Within HSE06-D3(BJ)//r2SCAN+rVV10, the reaction H2(g) + CH3* → H* + CH4(g) (exchange with a surface group; the molecule's H atom bonds to the surface group's C atom, and the rest of the molecule stays on the surface) at a surface Ga atom on otherwise uncovered (11-20) surface of GaN (H on an adjacent N, 1.14 nm² surface cell) (remark: not checked against measurements) is found to have a reaction energy (from the separated reactants to the separated products) of 0.30 eV, a reaction energy (from the separated reactants to the adsorbed products, before desorption) of -0.07 eV and a desorption energy of the gaseous product of 0.36 eV.
the gas-phase dissociative electron attachment e⁻ + Ga(MeCp)Me2 → Ga(MeCp)Me⁻ (rearranged) + CH3 was studied in ωB97M-V//ωB97X-D3(BJ) (remark: not checked against measurements), where its thermochemical threshold energy at 0 K equals 1.49 eV.
Interstitial C paired with interstitial H in silicon (defect charge 0, C1 point symmetry) was studied in PBEsol at r2SCAN's lattice, where its bond length C-H (at the defect, 64-site cell, one k-point) equals 1.116 Å.
interstitial La in amorphous InGaZnO₄ (total charge +3, sample mean over the set of cells) was studied in r2SCAN (remark: not checked against measurements; a learned potential made the glass; a lower path may be missing), where its barrier to migrate 10 Å from its lowest site equals 3.76 eV.
A Cr atom occupying an In lattice site in indium gallium zinc oxide [R3m, No. 160] (1 × 10²⁰ neutral defects per cm³, each with 3 unpaired electrons, ordered configuration, averaged over crystal directions) was studied in HSE06 (partly with r2SCAN force constants) + T-matrix and Boltzmann transport (remark: the same calculation in r2SCAN missed its lab check; leaves out scattering by the defect's spin or reorientation; the real, disordered material conducts heat much less well), where its lattice thermal conductivity at 300 K (free paths limited by boundaries to 20 nm) equals 5.55 W/(m K), its lattice thermal conductivity at 300 K (free paths limited by boundaries to 100 nm) equals 9.95 W/(m K) and its lattice thermal conductivity at 300 K (free paths limited by boundaries to 1000 nm) equals 17.0 W/(m K).
Within HSE06 on r2SCAN+rVV10 cells, amorphous ZnSnO₃ (remark: a learned potential made the glass) is found to have a theoretical gap with tail states of 2.41 eV.
the gas-phase reaction TiCp2Me2 + NH3 → TiCp2Me(NH2) + CH4 was studied in PBE0-D3(BJ) (remark: not checked against measurements; the barrier from the reactants' complex may be much higher), where its activation enthalpy at 298 K (one step, from separated reactants) equals 123.8 kJ/mol and its activation entropy at 298 K and 1 bar (one step, from separated reactants) equals -161 J/(mol K).
The reaction Hf(NMe2)4 → Hf(NMe2)3* + NMe2* (Hf(NMe2)4 = tetrakis(dimethylamido)hafnium) at a full inhibitor layer of butanal (bound by butanal → C4H7O* + H*; 3.8 per nm²), less one molecule per cell, on bare C54-TiSi2(001) (1.57 nm² cell, gas at 10 Pa) was studied in transition-state theory on rev-vdW-DF2//r2SCAN+rVV10 (remark: not checked against measurements; from a constrained structure, not a true saddle; the inhibitors move aside, over an unknown barrier; the slab has a lower form; with estimated vibrations), where its log10 of the rate constant of the reaction from the adsorbed state in s⁻¹ (250 °C) equals -11.6.
an extra Ti atom on the surface of free-standing puckered monolayer GeS was studied in rev-vdW-DF2 (remark: the same atoms are lower as another defect; such values missed their lab check), where its transition level above valence band (+1/0) equals 0.67 eV, its transition level below conduction band (+1/0) equals 0.99 eV, its transition level relative to the vacuum level (+1/0) equals -4.49 eV, its transition level above valence band (0/-1) equals 1.83 eV, its transition level below conduction band (0/-1) equals -0.17 eV and its transition level relative to the vacuum level (0/-1) equals -3.33 eV.
Cu(cyclo[CCHCHCHCH]) adsorbed on Al-terminated θ-CuAl2(001) was studied in RPBE//rev-vdW-DF2 (remark: the same calculation in rev-vdW-DF2 missed its lab check), where its formation energy (against Cu(s), CH4(g) and H2(g)) equals 6.76 eV.
An O atom (bonded to 1 Ga and 2 Zn; 3.01 Å from the defect) at an O vacancy (charge +2; the missing O was bonded to 4 Zn; nearest metals Zn at 2.4 Å, Zn at 2.5 Å, Zn at 2.5 Å, Zn at 2.7 Å and Zn at 3.6 Å) in amorphous Ga-Zn oxide (Ga:Zn = 1:5) was studied in r2SCAN (remark: not checked against measurements; a learned potential made the glass; without the cell's charged background, about 0.2 eV higher per unit of positive charge; with the core hole its sign may differ), where its initial-state O 1s binding-energy shift (relative to its element's mean in the defect-free film) equals 0.11 eV and its initial-state O 1s binding-energy shift (relative to the same atom without the defect) equals 0.22 eV.
Within a collision-limit estimate on PBE0-D3(BJ) with Lindemann falloff, the gas-phase reaction Ir(cod)Cp → Ir(cyclo[CH2CH2CHCHCH2CHCHCH])Cp + H (cod: 1,5-cyclooctadiene) (remark: not checked against measurements) is found to have a log10 of an upper bound on the rate constant in s⁻¹ (300 °C, in 100 Pa of N2) of -16.1.
Within RPBE ΔSCF on r2SCAN+rVV10 geometries, a surface Mo atom (bonded to 10 Mo, and to 2 C and Ru of the adsorbate; 0.1 Å above the adsorbate-free surface's top heavy atom; one of 2 alike) beside intact adsorbed RuCp2 on bare Mo(110) (coverage 0.89 per nm²) (remark: its lab check passed, but had no case like this; partly dissociated, with a bond stretched by over 18%) is found to have a core-level Mo 3d5/2 binding energy (from the Fermi level, calibrated to one measured line) of 227.80 eV and a core-level Mo 3d5/2 binding-energy shift (relative to the substrate's own line) of -0.10 eV.
Within PBEsol + defect scattering theory, a Ti atom occupying a Si lattice site in zirconium disilicide [Cmcm, No. 63] (4c silicon site, first neighbor another silicon atom 2.60 Å away) (remark: not checked against measurements; it's magnetic in only some functionals) is found to have a residual resistivity in the dilute limit (averaged over directions) of 84.6 μΩ cm per at.%.
Within r2SCAN, Cl at the fcc Cu Σ5 (310)[001] symmetric tilt GB (replacing Cu at the most open boundary site, coverage of one solute atom per 0.81 nm²) (remark: this method missed its lab check) is found to have a segregation energy from a substitutional site in bulk Cu (negative if bound) of -1.03 eV.
gaseous Hf(vinyl)(OMe)3 (name: trimethoxo(vinyl)hafnium) was studied in PBE0-D3(BJ)//ωB97X-D3(BJ) (remark: not checked against measurements; the ion is at best metastable), where its adiabatic electron affinity equals -0.48 eV and its anion vertical detachment energy equals 0.58 eV.
an Ti atom adsorbed on free-standing graphene containing a divacancy with 4 N-for-C substitutions around its edge (at the top of the penetration barrier) was studied in r2SCAN+rVV10, where its distance from the sheet's mid-plane equals 0.00 Å, its Bader charge of Ti equals 1.70 e, its shortest Ti-N distance equals 1.96 Å and its deformation energy of the sheet equals 0.78 eV.
Within HSE06 + Boltzmann transport with a constant mean free path, RhHg₂ [P4/mmm, No. 123] (r2SCAN-optimized geometry) (remark: the same calculation in r2SCAN missed its lab check; a component's sign depends on the scattering that is assumed) is found to have an ordinary weak-field Hall coefficient at 295 K (negative if electron-like) (field along a) of -2.93 ×10⁻¹⁰ m³/C, an ordinary weak-field Hall coefficient at 295 K (negative if electron-like) (field along c) of 0.485 ×10⁻¹⁰ m³/C and an ordinary weak-field Hall coefficient at 295 K (negative if electron-like) (averaged over directions) of -1.79 ×10⁻¹⁰ m³/C.
gaseous MnCp(CO)3 was studied in ωB97M-V//PBE0-D3(BJ), where its ground-state spin multiplicity equals 1.
Within RPBE on r2SCAN+rVV10 geometries, tetragonal (P4mm) KNbO₃(001) sandwiched between short-circuited Ag(001) electrodes (tFE = 16 cation layers, NbO₂ bottom termination, KO top termination, fcc Ag strained to the FE lattice, sharp interfaces, single domain, P↑ (spontaneously flipped from P↓)) (remark: the same calculation in HSE06 missed its lab check; sensitive to the k-mesh; carriers spilled into the film in r2SCAN+rVV10, so barriers and fields reflect a pinned band edge, not the interface) is found to have an electron barrier (interface that the polarization points away from) of -0.58 eV, an electron barrier (interface that the polarization points toward) of 0.51 eV, a hole barrier (interface that the polarization points away from) of 2.23 eV and a hole barrier (interface that the polarization points toward) of 1.14 eV.
The reaction HfCp(NMe2)3 → Hf(C5H5)(NMe2)2* + NMe2* (HfCp(NMe2)3 = (cyclopentadienyl)tris(dimethylamido)hafnium) at a full inhibitor layer of benzenethiol (bound by PhSH → C6H5* + S* + ½ H2; 2.0 per nm²) on bare W(110) (1.48 nm² cell) was studied in r2SCAN+rVV10 (remark: not checked against measurements; the inhibitors move aside, over an unknown barrier), where its transition-state energy (relative to the separated reactants) equals 1.49 eV, its activation barrier (from the adsorbed state) equals 2.54 eV, its shift of the transition-state energy by the inhibitor (inhibited less uninhibited surface, each at its best site) equals 4.46 eV and its reaction energy (from the separated reactants to the adsorbed products) equals 0.64 eV.
Within r2SCAN+rVV10, a freestanding HfO₂ membrane with (110) faces and 6 cation layers, derived from the tetragonal P42/nmc polymorph (indexed with a = 3.6 Å, b = 3.6 Å, c = 5.2 Å, clean slab biaxially strained by +3%, symmetry fixed) (remark: not checked against measurements; keeps its phase only while its symmetry is held) is found to have a spacing between cation layers 1 and 2 (counted from the surface, mean of both faces) of 2.542 Å, a spacing between cation layers 2 and 3 (counted from the surface, mean of both faces) of 2.518 Å and a spacing between cation layers 3 and 4 (counted from the surface, mean of both faces) of 2.505 Å.
an O vacancy in a stack of amorphous HfO2 between TaN(001) electrodes with 4.8 more O per nm² (2.0 Å from the electrode's outer plane at interface 2, at a site bonded to 2 Hf + 1 Ta, 8.0×10¹³ per cm²) was studied in HSE06 (remark: one site in one model; the defect moves or rebonds away from this site), where its number of Bader electrons that the electrode gains from the defect equals 1.19.
Within r2SCAN+rVV10, In-doped m-HfO₂ (P21/c), 18.8 cat% In, with 4.69% compensating O vacancies (unstressed, disorder represented by a single Hf₂₆In₆O₆₁ quasirandom cell) is found to have a density of 9.432 g/cm³ and an effective polar phonon frequency of 340 cm-1.
gaseous B(allyl)Me2 (name: (allyl)dimethylborane) was studied in CCSD(T)//ωB97X-D3(BJ) (remark: not checked against measurements; the ion is at best metastable), where its adiabatic electron affinity equals -0.66 eV and its anion vertical detachment energy equals 1.31 eV.
Within PBE0-D3(BJ), the gas-phase reaction TeMe2 → TeMe + Me is found to have a Te-C distance to the leaving ligand in the reactant of 2.136 Å, a total Wiberg-Mayer bond order to the leaving ligand of 1.00, a relaxed force constant of the bond that breaks of 223 N/m, a Bader charge on the leaving ligand in the reactant of -0.21 e and an electronic dissociation energy to unrelaxed fragments of 286 kJ/mol.
CH₃NH₂(ads) → CH₃NH(ads) + H(ads) on the Ir(111) surface was studied in optB88-vdW//rev-vdW-DF2 (remark: the same calculation in rev-vdW-DF2 missed its lab check), where its activation barrier from the adsorbed reactant equals 1.23 eV and its energy of the transition state relative to the gas-phase reactant equals -0.29 eV.
Interstitial Ir in alpha-Al2O3 [R-3c] (net spin 0 μB at charge -1 and 1 μB at charge -2) was studied in DD-r2SCAN (remark: the same atoms are lower as another defect; one vibration describes it poorly; such values missed their lab check), where its Huang Rhys factor (charge -1, from the geometry of charge -2) equals 93, its effective phonon energy (charge -1, along the -1/-2 configuration coordinate) equals 28 meV, its effective phonon energy (charge -2, along the -1/-2 configuration coordinate) equals 30 meV and its emission width at 0 K (hole capture at charge -2) equals 0.60 eV.
Within r2SCAN, the prismatic stacking fault on (11-20) in gallium phosphide [P6₃mc, No. 186] (R = 1/2[1-101]) is found to have an expansion normal to the fault of 0.224 Å.
gaseous ZrCl(OMe) (name: chloro(methoxo)zirconium) was studied in ωB97M-V//ωB97X-D3(BJ) (remark: a ground state's spin is unsure; not a one-electron transition, so may not be a spectrum's first strong band), where its change in the cation's energy on relaxing from the neutral's geometry equals -0.30 eV.
B3-type GaN with Y at 25% cation-site occupancy (unstressed, disorder represented by a single Ga₃₆Y₁₂N₄₈ quasirandom cell) was studied in HSE06 on r2SCAN+rVV10 geometries (remark: not checked against measurements), where its highest filled level relative to the wurtzite phase's (aligned at the anions) equals -0.05 eV and its lowest empty level relative to the wurtzite phase's (aligned at the anions) equals -0.15 eV.
Nb-substituted BaTiO₃ perovskite (2 Nb replacing Ti, 1 Ba vacancy, 8-f.u. cell) (lowest-energy configuration found, zero stress, space group Cm, pseudocubic axes with a ≤ b ≤ c) was studied in LDA (remark: not checked against measurements; includes local shifts around the defects), where its mean polar displacement of Ti along a equals 0.061 Å, its mean polar displacement of Ti along b equals 0.061 Å and its mean polar displacement of Ti along c equals 0.100 Å.